First-principles data

## α-cristobalite SiO2(101) with 4.9 single silanols per nm², band of the rock of CH3 bonded to Si (the lower in wavenumber of 2 such; one mode per cell) at the reacting site after the step O-H* + SiMe2(NMe2)2 → O-SiMe2(NMe2)* + HNMe2, 1.6 nm² cell
DFT (PBEsol) results
remark: not checked against measurements; the product may have lower forms; rough, from few k-points
in-plane IR intensity per cell (x + y): 17 km/mol

## OH-terminated amorphous HfO2 (6.7 OH nm⁻²), band of the bend of OH bonded to two Hf (mixed with the antisymmetric Hf-O stretch of O bonded to two Hf; the 2nd highest in wavenumber of 4 such; 2 modes per cell) at the reacting site after the step O-H* + HfCl4 → O-HfCl3* + HCl, 1.2 nm² surface cell
DFT (PBEsol) results
remark: not checked against measurements; one small patch, and a learned potential made the glass; the product may have lower forms; rough, from few k-points
in-plane IR intensity per cell (x + y): 490 km/mol

## amorphous InGaZnO4 with 6.9 OH per nm², band of the O-H stretch of OH bonded to two Zn (one mode per cell) at the reacting site before the step O-H* + WF6 → O-WF5* + HF, 1.2 nm² cell
DFT (PBEsol) results
remark: not checked against measurements; one small patch, and a learned potential made the glass
integrated IR absorption intensity per cell, polarised along the surface normal: 15 km/mol

## NH2/NH-terminated β-Si3N4(0001) (6.0 NH2 nm⁻², 6.0 NH nm⁻²), band of the twist of CH2 bonded to two C (mixed with the bend of NH bonded to two Si; the lower in wavenumber of 2 such; one mode per cell) at the reacting site after the step Ru(chd)(CO)3 → Ru(chd)(CO)2* + CO (chd = 1,3-cyclohexadiene), 1.5 nm² surface cell
rev-vdW-DF2 results
remark: not checked against measurements; the product may have lower forms
integrated IR absorption intensity per cell, polarised along the surface normal: 0.3 km/mol

## otherwise H-covered Si(001)-2×1, band of the umbrella of CH3 bonded to Si (one mode per cell) at the reacting site after the step SiH3CH3(g) → SiH3* + CH3* (at the two atoms of one dimer (bare Si and bare Si)), 2.4 nm² cell
DFT (PBEsol) results
remark: not checked against measurements; the product may have lower forms
integrated IR absorption intensity per cell, polarised along the surface normal: 6.6 km/mol

## bare iridium (111) substrate, band of the Al-Cl stretch of Cl bonded to Al and Ir (one mode per cell) at the reacting site after the step AlCl3 → AlCl2* + Cl*, 1.0 nm² surface cell
r²SCAN+rVV10 results
remark: not checked against measurements; the product may have lower forms
integrated IR absorption intensity per cell, polarised along the surface normal: 6.9 km/mol